First-principles data

crystal	case	functional	remark	energy of the transition state relative to the neutral passivated site alone and a hole at the valence edge of amorphous Si3N4 [eV]	energy of the final state relative to the neutral passivated site alone and a hole at the valence edge of amorphous Si3N4 [eV]
N_3≡Si• dangling bond near the interface of SiO2 on Si3N4	2.0 Å into the amorphous Si3N4 from interface 1, total charge +1, reaction: Si-H → bare Si + H on a nearby anion	HSE	one path at one site in one model; may include a change elsewhere in the stack; not checked against measurements	1.96	1.23